Computed values

Compound	Symmetry	Case	Theory	Substitution energy [eV]
La2Pd4Ga3Al	No. 21	Ni(Pd) (site 1 of 3), 1-in-12 replacement	PBEsol	0.72
Sr2MnS2F2	P-4m2	In substituting for Mn, 1 in 4	r²SCAN	1.95